DFT results

Calculations on an O atom (bonded to 1 Ga and 3 Zn; 3.35 Å from the defect) at an O vacancy (charge +2; the missing O was bonded to 2 In and 1 Zn; nearest metals In at 2.2 Å, Zn at 2.5 Å, Ga at 2.9 Å, In at 3.4 Å and Zn at 3.5 Å) in amorphous InGaZnO4 (cooled at 3 K/ps) with HSE06 on r2SCAN geometries (remark: such values missed their lab check; a learned potential made the glass) yield a quadrupole coupling C_Q of ¹⁷O of 2.98 MHz.